First-principles data

| crystal | case | theory | remark | mean bond length of Ca [Å] | effective coordination number of Ca | mean bond length of Zn [Å] | effective coordination number of Zn |
|---|---|---|---|---|---|---|---|
| 4 Zn_Ca in 16-formula-unit wurtzite CaO | SG P1, 1 SQS cell, unstressed | r²SCAN+rVV10 | not checked against measurements; the wurtzite cell's phonons weren't tested | 2.287 | 4.8 | 2.051 | 3.9 |